PBE run on WAl2 (Fm-3m, no. 225) finished: atomic volume = 19.0 Å3/atom
GW (G₀W₀@PBEsol) run on LiCl (F-43m, no. 216) finished: theoretical smallest valence-to-conduction band gap at the same k-point = 8.664 eV; vs experiment: LiCl (NaCl structure, Fm-3m): band gap 9.4 eV
GFN1-xTB (tight binding) run on 4H-SiC (P63mc), +2% biaxial strain in the (11-20) plane, other dimensions held finished: energy difference ΔE with respect to the unstrained lattice = 13.76 meV per atom, average in-plane stress (tensile positive) = 9.383 GPa
PBE run on CaAl2TiO6 (R32, no. 155) (remark: doubtful) finished: electron effective mass m* = 1.63 m₀
PBE+D3(BJ) run on HfSn3S8 (C2/m, no. 12) finished: electron effective mass m* = 0.46 m₀
PBEsol run on Nb2O5 (Pmmn, no. 59) finished: hole effective mass (harmonic mean over directions) = 2.172 m₀
LAK run on Mn3CuZn4 (Cmmm, no. 65) finished: density of states within about 0.2 eV of the Fermi energy = 0.530 states/eV per atom, DOS spin polarization near E_F = -39.40 %, maximum atom-resolved spin moment = 3.638 μB
PBE run on Al2CS (R3m, no. 160), biaxially strained by -3% in the (0001) plane, cell otherwise fixed finished: energy difference ΔE with respect to the unstrained lattice = 26.66 meV per atom, average in-plane stress (tensile positive) = -9.614 GPa